| crystal | symmetry | case | theory | remark | result |
|---|---|---|---|---|---|
| Nb2MnIn | P4/mmm, no. 123 | -1.5% (001) biaxial strain, out-of-plane dimension fixed | WC | - | theoretical energy band gap 0.0 eV |
| CuAgN2C2O2 | P-1 | P-1 order with 0% unlike pairs | LDA | doubtful: it includes the strain energy of another functional's geometry | ΔH_f 0.2 eV/atom |
| Ga4AlAsN6 | R3, no. 146 | - | r2SCAN | - | effective mass of electrons 0.31 m0 |
| Pb2STe | I-42d, no. 122 | - | mTASK | doubtful | direction-averaged hole mass m_h (harmonic mean) 0.675 m0 |